| compound | space group | system | method | density of states within about 0.4 eV of the Fermi level [states/eV per atom] |
|---|---|---|---|---|
| trigonal GePb$_8$C$_3$ | P3m1 | -1% equibiaxial strain in (0001) | LAK | 0.408 |